{"formula": "ScFe2", "sg": "Fd-3m", "case": "(311) surface", "xc": "r²SCAN", "E_surf [J m-2]": 1.97}
{"formula": "orthorhombic Pr₃AsSe₂", "sg": "Immm", "case": "(001)-oriented surface", "xc": "r²SCAN", "E_surf [J m-2]": 0.82}
{"formula": "MgBeSn2P4", "sg": "I-4", "case": "(001) surface", "xc": "r²SCAN", "remark": "may be polar", "E_surf [J m-2]": 0.96}
{"formula": "orthorhombic Tl₂Cu₂ZrTe₄", "sg": "C222", "case": "(010)-oriented surface", "xc": "r²SCAN", "remark": "may be polar", "E_surf [J m-2]": 0.42}
{"formula": "tetragonal DyIr₂Si₂", "sg": "I4/mmm", "case": "(001)-oriented surface", "xc": "r²SCAN", "E_surf [J m-2]": 1.71}
{"formula": "monoclinic Ca₂NiWO₆", "sg": "P2₁/c", "case": "(101̄)-oriented surface", "xc": "r2SCAN+U", "E_surf [J m-2]": 1.23}
{"formula": "tetragonal CaNiSn₃", "sg": "I4mm", "case": "(101)-oriented surface, NM calculation", "xc": "r²SCAN", "E_surf [J m-2]": 0.65}
{"formula": "monoclinic CuMgInTe₃", "sg": "Cm", "case": "(201)-oriented surface", "xc": "r²SCAN", "remark": "may be polar", "E_surf [J m-2]": 0.40}
{"formula": "hexagonal PdBi", "sg": "P6₃/mmc", "case": "(213̄0)-oriented surface", "xc": "r²SCAN", "E_surf [J m-2]": 0.76}
{"formula": "LiTaSiO5", "sg": "P21/c", "case": "(110) surface", "xc": "r²SCAN", "E_surf [J m-2]": 1.16}
{"formula": "monoclinic Mg₃ZnGa₃", "sg": "C2/m", "case": "(010)-oriented surface", "xc": "PBEsol", "E_surf [J m-2]": 0.88}
{"formula": "hexagonal NbMnGe", "sg": "P6̄2m", "case": "(101̄0)-oriented surface", "xc": "r²SCAN", "E_surf [J m-2]": 2.04}
{"formula": "trigonal ordered WTe₀.₅S₁.₅", "sg": "P3m1", "case": "(011̄3)-oriented surface", "xc": "r2SCAN+rVV10", "remark": "may be polar", "E_surf [J m-2]": 1.06}
{"formula": "hexagonal K₆PbSe₄", "sg": "P6₃mc", "case": "(0001)-oriented surface", "xc": "r2SCAN+rVV10", "E_surf [J m-2]": 0.30}
{"formula": "D019 MoRh₃", "case": "(202̄1)-oriented surface", "xc": "r²SCAN", "E_surf [J m-2]": 2.73}
{"formula": "orthorhombic ordered MgTe₀.₇₅Se₀.₂₅", "sg": "Pmn2₁", "case": "(210)-oriented surface", "xc": "r2SCAN+rVV10", "E_surf [J m-2]": 0.46}
{"formula": "hexagonal NaLi₂Pb₃", "sg": "P6/mmm", "case": "(112̄0)-oriented surface", "xc": "r²SCAN", "E_surf [J m-2]": 0.36}
{"formula": "Mn2Rh", "sg": "Cmcm", "case": "(151) surface", "xc": "r²SCAN", "E_surf [J m-2]": 2.04}
{"formula": "Sc2Pt4Al3", "sg": "Cmce", "case": "(001) surface", "xc": "r²SCAN", "E_surf [J m-2]": 1.70}
{"formula": "orthorhombic CsNdZnTe₃", "sg": "Cmcm", "case": "(130)-oriented surface", "xc": "r2SCAN+rVV10", "E_surf [J m-2]": 0.35}
{"formula": "Hg3In4S", "sg": "R-3m", "case": "(01-15) surface", "xc": "r2SCAN+rVV10", "E_surf [J m-2]": 0.54}
{"formula": "monoclinic Ge₃SbTe₆", "sg": "P2₁/m", "case": "(101̄)-oriented surface", "xc": "r2SCAN+rVV10", "remark": "perhaps lowered by a distortion", "E_surf [J m-2]": 0.23}
{"formula": "monoclinic Rh₄ZnSi₂", "sg": "C2/m", "case": "(401)-oriented surface", "xc": "r²SCAN", "E_surf [J m-2]": 1.66}
{"formula": "tetragonal SrPd₂Au₄", "sg": "I4/mmm", "case": "(211)-oriented surface", "xc": "r²SCAN", "E_surf [J m-2]": 1.01}